HISS run on ZrMo2O8 (C2/c), +2% uniaxial strain along [100], other dimensions held finished: calculated band gap = 5.0 eV
HSEsol run on InAl₂P₂As (No. 119), -2.4% axial strain in the [110] direction finished: calculated band gap = 1.9 eV
r²SCAN+rVV10 run on CaCdBi₂S₄Br₂ (No. 12) finished: energy of formation = -1.2 eV/atom
DFT-HSE06 run on SrPtZn (P63/mmc), on the lattice of BaPtZn finished: calculated band gap = 0.0 eV